{"compound": "Sc₃ZrAg₂", "space_group": "P4/mmm, tetragonal", "method": "DFT (r2SCAN)", "ε″ (interband, 3 eV)": 9.6, "ε″ (interband, 5 eV)": 5.0}
{"compound": "HfTaNi₆", "space_group": "P6̄m2, hexagonal", "method": "DFT (r2SCAN)", "Ta quadrupolar coupling constant C_Q (absolute value) [MHz]": 959, "highest NQR transition frequency for Ta [MHz]": 206}
{"compound": "La₃Mg₃Co₂", "space_group": "C2/m, monoclinic", "method": "DFT (r2SCAN)", "formation energy [eV atom⁻¹]": -0.01}
{"compound": "Eu₁₁Zn₆As₁₂", "space_group": "C2/m, monoclinic", "method": "r2SCAN+rVV10", "free-carrier plasma frequency [eV]": 0.70, "root-mean-square Fermi velocity [×10⁵ m/s]": 1.57, "resistivity–mean free path product (ρλ) [×10⁻¹⁶ Ω m²]": 179, "minimum unscreened plasma frequency [eV]": 0.53, "largest principal plasma frequency [eV]": 0.86, "resistivity scaling figure of merit ρλ for the best axis [×10⁻¹⁶ Ω m²]": 129}
{"compound": "ScCuSi", "space_group": "Pnma, orthorhombic", "method": "DFT (r2SCAN)", "bare intraband plasma frequency ħω_p [eV]": 2.13, "lowest bare plasma energy over all polarisations [eV]": 1.54, "lowest plasmon energy [eV]": 16.68, "α_s (opaque sample) [%]": 48, "light transmittance τ_v of a 10 nm layer [%]": 25, "energy width ΔE of the hyperbolic window [eV]": 0.00}
{"compound": "Li₃NpPu₂Te₆", "space_group": "C2/m, monoclinic", "method": "r2SCAN+rVV10", "mean Bader charge on lithium atoms [e]": 0.91, "mean Bader charge on neptunium atoms [e]": 1.66, "mean Bader charge on plutonium atoms [e]": 1.59, "mean Bader charge on tellurium atoms [e]": -1.26}
{"compound": "C₁₅H₁₁ClLiN₃O₄", "space_group": "P1̄, triclinic", "method": "r2SCAN+rVV10 shifted to the HSE06 gap", "refractive index for 589 nm light polarised at an angle of 52° to the b-axis": 1.54, "refractive index for 589 nm light polarised at an angle of 43° to the b-axis": 2.02, "index of refraction at 32° to the a-axis for a wavelength of 589 nm": 2.12}
{"compound": "FeRhAu", "space_group": "Cmcm, orthorhombic", "method": "DFT (r2SCAN)", "cell volume per atom [Å^3/atom]": 14.8}